Ba3La3YO9 [R3] by SevenNet-l3i5 (machine-learned potential) => formation energy -3.08 eV per atom
VSiO3 [No. 15], (001)-oriented surface, 5.0 Å thin film by HSE06 (remark: not the ground state) => calculated band gap 1.84 eV
Mo8W2Nb [No. 12], (110)-oriented surface, 8.3 Å thin film by WC (remark: doubtful: it includes the strain energy of another functional's geometry) => surface energy 3.59 J/m²
PtIn2 [Fm-3m], Sc substituting for In, 1 in 16 by HSE06 => density of states within about 0.4 eV of the Fermi level 0.376 states/eV per atom
SnAgScS3 [No. 63] by PBEsol (remark: without LO-TO splitting) => highest zone-center phonon 339 cm⁻¹
Ta3Nb3W4Mo2 [I4/mmm] by MACE-MPA-0 (machine-learned potential) => shear modulus (Hill average) 84.96 GPa, Young's modulus (Hill average) 231.2 GPa, highest zone-centre vibration of the computed cell 231.9 cm⁻¹, energy of mixing from Ta3W2Mo and Nb3W2Mo in the P4/mmm structure 3.175 meV/atom, Poisson's ratio (Hill average) 0.361, longitudinal speed of sound in a polycrystal 5.240 km/s
RuCrTa6 [No. 139], Fe_Ru defect, substituted fraction x = 1/4 by r2SCAN => lattice constant a 4.479 Å, lattice constant c 13.16 Å, mean distance from the doped site to its 8 nearest neighbours 2.696 Å, change in volume per atom -0.561 %
MoRu3Al2 [P4/mmm] by PBEsol (remark: without LO-TO splitting) => highest zone-center phonon 353 cm⁻¹